Al2O3 on 4H-SiC(0001), Si atom (bonded to 4 C at 1.86 to 1.91 Å; 3.6 Å from the defect's centre; 3.3 Å into the 4H-SiC from the interface at the Si face (0001) of 4H-SiC) at interstitial H (charge -1; 5.2 Å into the 4H-SiC from the interface at the Si face (0001) of 4H-SiC) in a stack; hybrid DFT (HSE06) (remark: one small model of the interface); IAO partial charge on Si in the ground state: 1.06 e
gaseous WCl5(NCMe), name: (acetonitrile)pentachlorotungsten; G0W0@ωB97X-D3(BJ)//ωB97X-D3(BJ) (remark: not checked against measurements); EB of occupied level 1 (numbered from the HOMO, degenerate levels grouped): 8.1 eV; EB of occupied level 2 (numbered from the HOMO, degenerate levels grouped): 10.3 eV; EB of occupied level 3 (numbered from the HOMO, degenerate levels grouped): 10.8 eV; EB of occupied level 4 (numbered from the HOMO, degenerate levels grouped): 11.1 eV; EB of occupied level 5 (numbered from the HOMO, degenerate levels grouped): 11.5 eV; EB of occupied level 6 (numbered from the HOMO, degenerate levels grouped): 12.3 eV
In1 P1, P-on-In antisite complexed with Mg at the In position (P_In–Mg_In), charge 0, C1 symmetry, local vibrational mode: the highest of 12 found about its light atoms; RPBE at r²SCAN's lattice (remark: further local modes may be missing); harmonic wavenumber for a supercell of 64 lattice sites with single-k-point sampling: 373 cm-1
CH₃F* on Al/Cu-terminated θ-CuAl₂(101); rev-vdW-DF2; length of the C–H bond in the adsorbed state: 1.10 angstrom; length of the C–F bond in the adsorbed state: 1.42 angstrom
decomposition of HCHO* to HCO* + H* over Mo(110) in the presence of coadsorbed cyclopentadienyl (Cp) at 2.3 nm⁻², supercell area of 1.75 nm²; optB88-vdW//rev-vdW-DF2 (remark: the same calculation in rev-vdW-DF2 missed its lab check on clean surfaces' barriers; any barrier to entering the layer is left out); transition-state energy referenced to the vapour-phase reactant: -1.93 eV
monoclinic ZrO₂, Ir at the Zr position (Ir_Zr), charge +2, spin 3/2, about C1 symmetry, nucleus: Zr with 7 O at 2.04 to 2.25 Å, 3.23 Å from the atom with the most spin; DD-PBE0 on HSE06 geometries (remark: hardly checked against measurements for such a metal; the isotropic part is numerically unsure by about 3 MHz; the isotropic part lacks core polarization); ⁹¹Zr Fermi contact term A_iso: -5.84 MHz
NH₂/H-terminated AlN(101̄0) (one NH₂ on each top-layer Al, one H on each top-layer N), Cl atom (bonded to Si; accepting 2 H bonds from N; one of 2 alike) of intact adsorbed SiCl4, adsorbed at a surface density of 1.08 × 10¹⁴ per cm²; r²SCAN on r²SCAN+rVV10 geometries; net Bader charge of the chlorine atom in the ground state: -0.76 e; atoms-in-molecules (AIM) charge on Cl with the core vacancy present and its charge counted: -0.01 e; change in adsorbate Bader electron population from the ground state to the core-hole state (overestimates electron transfer): 0.15; spread of the Cl 2p3/2 initial-state shifts across like atoms (highest minus lowest): 0.13 eV
reaction Ni(acac)2* → Ni(acac)* + acac* on Al/Ni-terminated NiAl(110) precovered with 21.9 Ni per nm², 1.64 nm² cell, acac: acetylacetonate; RPBE//rev-vdW-DF2 (remark: the program warned about an electronic state; may include the slab's own magnetism; only an estimate, as no saddle converged); transition-state energy relative to the adsorbed reactant: 0.44 eV
Ge, O interstitial defect complexed with a substitutional S dopant (Oᵢ–S_Ge), at the measured lattice, charge +1, spin 1/2, about C1 symmetry, nucleus: Ge with 4 Ge at 2.44 to 2.45 Å, 3.92 Å from the atom with the most spin; PBEsol on HSE06 geometries (remark: the isotropic part lacks core polarization); isotropic ⁷³Ge hyperfine constant: -21.4 MHz; ⁷³Ge dipolar hyperfine constant T (A∥ = a_iso + 2T): -1.05 MHz
the gas-phase dissociative electron attachment e⁻ + AlCl2(hmds) → AlCl(hmds)⁻ + Cl, hmds: bis(trimethylsilyl)amido; ωB97M-V//ωB97X-D3(BJ) (remark: not checked against measurements); thermodynamic threshold energy at 0 K: 3.24 eV
B(ads) on the Al-terminated (110) face of Al₃Ti, 1.4 B atoms per nm², energetically preferred site; BEEF-vdW on rescaled rev-vdW-DF2 geometries (remark: the same calculation in rev-vdW-DF2 missed its lab check on pure metals); E_ads(B) vs. BH₃(g) − 3/2 H₂(g) (exothermic if < 0): 0.45 eV
monoclinic Ga1 In1 O4 Zn1 [P2/m], W at the In position (W_In), Ga and Zn ordered in rows, charge +2, spin 1/2, on the In site with 6 O at a mean 2.19 Å, about Ci symmetry, nucleus: In with 6 O at 2.13 to 2.30 Å, 3.34 Å from the atom with the most spin, mean of 2 alike; DD-PBE0 on HSE06 geometries (remark: sensitive to the k-mesh; the isotropic part lacks core polarization); isotropic hyperfine coupling constant a_iso for ¹¹⁵In: 39.0 MHz; b(¹¹⁵In) (A∥ = a + 2b): 0.64 MHz
vapor-phase conversion of Ta(C₂H₅)F₄ and Zn(C₂H₅)₂ into Ta(C₂H₅)₂F₃ and Zn(C₂H₅)F by exchange of ligands; collision-limit rate theory on ωB97M-V//ωB97X-D3(BJ) (remark: not checked against measurements; no saddle was found, and the real rate may be far lower; one step's saddle wasn't found in DFT); upper limit to log10 of the reaction efficiency k/k_coll at 100 °C (high-pressure limit): -8.7; upper limit to log10 of the reaction efficiency k/k_coll at 200 °C (high-pressure limit): -6.9; upper limit to log10 of the reaction efficiency k/k_coll at 300 °C (high-pressure limit): -5.7; upper limit to log10 of the reaction efficiency k/k_coll at 400 °C (high-pressure limit): -4.9
orthorhombic Mo1 N1 [Pnma], Ga at the Mo position (Ga_Mo), chemical-potential range limited by precipitation of the pure elements or by vacancies forming spontaneously, without other compounds as competing phases; optB86b-vdW on r²SCAN geometries (remark: not checked against measurements; the perfect host can distort, which makes this less sure); heat of solution of bulk gallium at the Mo-rich limit: 2.08 eV; heat of solution of bulk gallium at the N-rich limit: 1.01 eV
gaseous TiCl4(thf), name: tetrachloro(tetrahydrofuran)titanium; ωB97X-D3(BJ); shortest centre–ligand Ti–Cl bond distance: 2.187 angstrom; center-to-ligand d_max(Ti–Cl): 2.212 angstrom; interatomic distance d(Ti-O): 2.208 angstrom; minimum bond angle θ(Cl–Ti–Cl): 96 °; widest Cl–Ti–Cl angle: 119 °; smallest Cl–Ti–O valence angle: 83 °
amorphous In-Ga-Zn oxide (In:Ga:Zn = 5:1:6), Zn atom (bonded to 4 O; 3.82 Å from the defect) at an O vacancy (charge +2; the missing O was bonded to 2 In and 2 Zn; nearest metals Zn at 2.1 Å, In at 2.2 Å, In at 2.6 Å, Zn at 2.8 Å and Zn at 3.1 Å); DFT (r2SCAN) (remark: such values missed their lab check; a learned potential made the glass); electric quadrupole interaction constant C_Q(⁶⁷Zn): -10.8 MHz; quadrupolar asymmetry parameter ηQ: 0.36
hydroxyl-covered wurtzite-type ZnO(0001) bearing 5.6 bridge-bonded OH groups per square nanometer, Cl atom (bonded to Si; accepting an H bond from O) of intact adsorbed SiH2Cl2, adsorbed at a surface density of 0.92 × 10¹⁴ per cm²; HSE06 ΔSCF on r²SCAN+rVV10 geometries (remark: not checked against measurements; the slab has an unscreened polarization field; at best metastable, as a reacted form is lower; a bond of the surface opens); chemical shift ΔEb of the chlorine 2p3/2 binding energy relative to chlorine bonded to silicon in SiH₂Cl₂ vapour: -4.97 eV
α-Al₂O₃ [R3̄c], native Al interstitial (Alᵢ), net spin moment: 0 μB for charge +1, 1 μB for charge 0, metastable defect configuration for charge +1; HISS (remark: a lower electronic state was found; other motions may carry the capture; from an extrapolated curve; such barriers missed their lab check, and real ones can be far lower); Marcus barrier for valence-band hole capture by the 0 charge state: 2.44 eV
4H-SiC, N at the C position complexed with Mg at the Si position (N_C–Mg_Si), 4H polytype, charge +1, spin 1, on the hexagonal site of C and the quasi-cubic site of Si, about Cs symmetry, nucleus: C with 3 Si at 1.85 to 1.86 Å and 1 Mg at 2.14 Å, 3.4 Å from the atom with the most spin; hybrid DFT (HSE06); A_iso(¹³C): 19.4 MHz; dipolar ¹³C hyperfine coupling constant T (A∥ = a_iso + 2T): 16.6 MHz; integrated spin magnetization in the atom's Voronoi volume: 0.352 electrons; integrated s spin density inside the atomic PAW sphere: 0.012 electrons; integrated p spin density inside the atomic PAW sphere: 0.192 electrons
amorphous InZnO_x (In/Zn = 1/1), O atom (bonded to 3 In and 1 Zn; 3.87 Å from the defect) at an O vacancy (charge 0; the missing O was bonded to 1 In and 2 Zn; nearest metals Zn at 1.4 Å, Zn at 1.7 Å, In at 1.9 Å, Zn at 3.4 Å and Zn at 3.5 Å); HSE06 on r²SCAN geometries (remark: such values missed their lab check; a learned potential made the glass); ¹⁷O quadrupole coupling constant (C_Q): -2.81 MHz
amorphous In-Zn oxide (In:Zn = 2:1), O atom (bonded to 3 In and 1 Zn; 2.61 Å from the defect) at interstitial H (charge -1; as H on metal; nearest metals In at 1.9 Å, In at 1.9 Å, In at 2.5 Å, In at 3.1 Å and In at 3.4 Å); HSE06 on r²SCAN geometries (remark: such values missed their lab check; a learned potential made the glass; the structure isn't a minimum in HSE06; usually not the lowest form at this charge; includes a lasting rearrangement of the glass); ¹⁷O quadrupole coupling constant (C_Q): 3.51 MHz
amorphous 2:1:3 indium-gallium-zinc oxide, O atom (bonded to 1 Ga and 3 Zn; 3.84 Å from the defect) at interstitial H (charge +1; as a hydroxyl; nearest metals Zn at 2.6 Å, Ga at 2.8 Å, In at 2.8 Å, In at 2.8 Å and Ga at 2.9 Å); DFT (r2SCAN) (remark: such values missed their lab check; a learned potential made the glass; includes a lasting rearrangement of the glass); ¹⁷O quadrupole coupling constant (C_Q): -3.78 MHz; quadrupolar asymmetry parameter ηQ: 0.42
initially unpassivated silicon (111), 2×2 adatom model with rest atoms, after adsorbing 15.6 bromine atoms per nm², 1.53 nm² supercell; HSE06//r²SCAN+rVV10 (remark: a rebuilt layer, which a real surface needn't reach; r2SCAN+rVV10 missed its lab check on level shifts); valence band maximum of the slab's upper half relative to vacuum: -6.27 eV; conduction band minimum of the slab's upper half relative to vacuum: -4.84 eV
hydrogen-doped anatase TiO₂ (I41/amd), 3.12% O-site substitution, 1.8×10²¹ cm⁻³, neutral dopants in a periodic supercell, undoped r2SCAN lattice parameters, without SOC; LAK on r²SCAN geometries (remark: not checked against measurements); M_rms·V_cell for dopant scattering of electrons (q = 0.66 Å⁻¹, states 0.12 eV from Ec): 9 eV Å³